First-principles data

rhombohedral Cr1 Mn1 Si1 V2 [R3m, no. 160], temperature: 300 by r2SCAN meta-GGA -> share of the heat-carrying phonons' scattering that is by four-phonon collisions at 300 K by the Boltzmann equation in r2SCAN 7.0 %, free path beyond which half of the heat is carried at 300 K by the Boltzmann equation in r2SCAN 76.9 nm